According to HSE06 hybrid DFT, a (010) slab of PbCd2Se3 (C2/c, No. 15) (d_slab = 18.5 Å) has a calculated E_g of 1.02 eV. At the r2SCAN+rVV10 level, W2Te3S (Cm) shows an average distance from S to its 3 nearest neighbors of 2.423 Å and an average distance from Te to its 3 nearest neighbors of 2.720 Å. At the r2SCAN meta-GGA level, a neutral Se vacancy (next to 1 Ga and 3 Mn) in CuMn4GaSe8 (I-4m2) (28-atom cell, from the pure elements) shows an E_f of 2.05 eV. At the r2SCAN meta-GGA level, a (10-11) slab of Co5Te6 (R-3, No. 148) (d_slab = 10.8 Å) shows a γ_surf of 0.61 J m⁻². According to MGGAC, a (110) slab of IrNiCu2 (P4mm, No. 99) (d_slab = 3.7 Å) has an electronic DOS in a window of about ±0.2 eV centered on the Fermi energy of 0.736 states/eV per atom, a spin polarisation near the Fermi level of -36.34 % and a largest atomic spin magnetic moment of 1.029 μB. At the r2SCAN meta-GGA level, Sn substituting for Sb (4-fold site) in Y2Ni4GeSb3 (P-4m2) (1 in 12) shows a unit cell dimension a of 4.254 Å, a unit-cell parameter c of 10.06 Å, a mean distance between the dopant and its 4 nearest neighbours of 2.475 Å and a ΔV_atom/V_atom of -0.224 %. At the vdW-DF3-opt1 level, a neutral Si vacancy (next to 3 Pt) in Mg4IrPtSi2 (P-6m2) (32-atom cell, from the pure elements) (remark: doubtful: it includes the strain energy of another functional's geometry) shows an E_f of 1.52 eV. At the r2SCAN+SOC level, the neutral V_{C} defect (next to 4 Al) in Al4Ta2C5 (C2/m, No. 12) (33-atom simulation cell, with respect to the elemental phases) (remark: doubtful: it includes the strain energy of another functional's geometry) shows an E_f of 1.59 eV. At the MACE-MPA-0 (machine-learned potential) level, a (110) slab of Pt2PdCu3 (P4/mmm, No. 123) (d_slab = 7.7 Å) shows a γ_surf of 1.60 J m⁻². According to r2SCAN meta-GGA, a neutral Y vacancy (site 3 of 3) in Y3Sc2In2N7 (Imm2) (28-atom cell) has an average displacement of first-nearest-neighbor atoms away from the defect site of 0.141 Å and a max. displacement of host atoms of 0.181 Å. According to HSE06 hybrid DFT, a neutral Sr vacancy (site 2 of 2) in Sr8AuAs5 (I-4) (28-atom cell) has a calculated maximum gap around the Fermi energy of 1.174 eV and a calculated gap between the highest occupied and lowest unoccupied levels of 0.000 eV. According to r2SCAN meta-GGA, the Cd_{Ti} defect in Ti3InN (R-3m, No. 166) (1 out of 21) has a calculated gap between the highest occupied and lowest unoccupied levels of 0.000 eV. At the r2SCAN meta-GGA level, the (11-20) surface of LaYBi2 (R-3m) (6.8 Å film) shows a mean nearest-neighbour distance of 3.154 Å, a geometric slab thickness excluding atomic radii of 4.841 Å and a closest atom–atom distance of 3.078 Å. At the optPBE-vdW level, Hf2Ni4ZnIn (P-3m1, No. 164) (remark: doubtful: it includes the strain energy of another functional's geometry) shows an E_f of -0.39 eV atom⁻¹. According to r2SCAN meta-GGA, Ca3WN3 (P6_3/m, No. 176) has an electronic DOS in a window of about ±0.4 eV centered on the Fermi energy of 0.353 states/eV per atom. According to r2SCAN meta-GGA, Cr15Sb (I4_1/amd, No. 141) (widely separated impurity pair) (remark: doubtful: the cell, or its vacuum, may be too small for this result) has a defect–defect interaction energy (negative if attractive) of 0.379 eV. At the mBEEF level, the P_{C} defect (site 1 of 8) in NbSi3C4 (Pm, No. 6) (1 out of 16) (remark: doubtful: it includes the strain energy of another functional's geometry) shows a substitution energy of 1.61 eV. At the DFT (PBEsol) level, PdAu2In6 (Immm, No. 71) shows an incompressibility of 78 GPa. At the r2SCAN meta-GGA level, a (100) slab of Cu3InSe4 (I-42m, No. 121) (d_slab = 11.2 Å) shows a work function φ of 5.18 eV. At the HSEsol+SOC level, a (10-10) slab of 211 MAX phase Ta2AlC (d_slab = 13.3 Å) shows an electronic DOS in a window of about ±0.2 eV centered on the Fermi energy of 0.320 states/eV per atom. According to DFT (PBEsol), RuIrCo2Zn12 (Fmm2) has a volume of 12.9 Å3/atom. At the r2SCAN meta-GGA level, Co3GaAl2In (C2/m, No. 12) shows a ρ of 7.117 g cm⁻³, a mean nearest-neighbour distance of 2.454 Å, a unit cell dimension a of 5.794 Å, a b lattice parameter of 8.278 Å, a unit-cell parameter c of 4.884 Å and a conventional unit cell angle β of 124.2 °. According to DFT (PBEsol), a (11-20)-oriented film of SrLaZn2Si2 (slab thickness of about 8 Å, indexed in the ordered cell, La atoms nearest the surface replaced with Y) has a mean nearest-neighbour distance of 2.627 Å, a thickness between the outermost atoms of 6.455 Å and a minimum distance d_min from a substitution site to any atom in the rest of the slab of 2.940 Å. According to rVV10, a 2D form of ScSb5Se3Te6 (Cm, No. 8) (1L) has an energy of cleavage of 0.41 J m⁻².